## Cs3Bi in #225, in the Rb3Bi lattice
DFT (LDA) results
calculated direct band gap: 1.110 eV

## Ta3W2C5 in #166, (0001) plane strained biaxially by -1.5%
DFT-r2SCAN results
strain energy: 10.62 meV/atom
average in-plane stress (tensile positive): -10.40 GPa